Simulation summary

Calculations on the terbium copper phosphide TbCuP2 (I-4m2, tetragonal) with PET-OMat-S (machine-learned potential) (remark: without LO-TO splitting) yield a top zone-centre optical mode of 410 cm⁻¹.
Calculations on the lithium silver gallium sulfide LiAgGa2S4 (I-42m, tetragonal) (-1.2% biaxial strain in the (001) plane) with DFT-r2SCAN (remark: without LO-TO splitting) yield a top zone-centre optical mode of 396 cm⁻¹.
Calculations on S2SeTeZn4 (I-4, tetragonal) (+2% biaxial strain in the (100) plane) with DFT-PBEsol (remark: without LO-TO splitting) yield a top zone-centre optical mode of 298 cm⁻¹.
With SevenNet-l3i5 (machine-learned potential), we obtain for Cd3SeC3 (P-6m2) (remark: without LO-TO splitting) a top zone-centre optical mode of 1632 cm⁻¹.
Calculations on the strontium gold nitride Sr2AuN (R-3m, rhombohedral) with PET-OMat-S (machine-learned potential) (remark: without LO-TO splitting) yield a top zone-centre optical mode of 344 cm⁻¹.
Calculations on the rubidium potassium hydride Rb4KH5 (R-3m, rhombohedral) with DFT-r2SCAN (remark: without LO-TO splitting) yield a top zone-centre optical mode of 756 cm⁻¹.
Calculations on the silver copper fluoride AgCuF6 (R-3, rhombohedral) with SevenNet-l3i5 (machine-learned potential) (remark: doubtful: it relaxed to a cell whose proportions differ from the given one's by over 8%; without LO-TO splitting) yield a top zone-centre optical mode of 476 cm⁻¹.
With DFT-r2SCAN, we obtain for the magnesium zinc tin oxide Mg3Zn3SnO8 (C2/m, monoclinic) (on the lattice of Mg3Zn3GeO8) (remark: without LO-TO splitting) a top zone-centre optical mode of 637 cm⁻¹.
With PET-OMAD-S (machine-learned potential), we obtain for BrPb2Sb (R-3m, rhombohedral) (remark: without LO-TO splitting) a top zone-centre optical mode of 111 cm⁻¹.
Calculations on the yttrium indium selenide YInSe2 (R3m, rhombohedral) with PET-OMat-S (machine-learned potential) (remark: without LO-TO splitting) yield a top zone-centre optical mode of 189 cm⁻¹.
With DFT-r2SCAN, we obtain for the lead cadmium selenide PbCd4Se5 (I-4, tetragonal) (remark: without LO-TO splitting) a top zone-centre optical mode of 182 cm⁻¹.
Calculations on the Nb-Ni-Al compound NbNi2Al3 (P4/mmm, tetragonal) with DFT-PBEsol (remark: without LO-TO splitting) yield a top zone-centre optical mode of 361 cm⁻¹.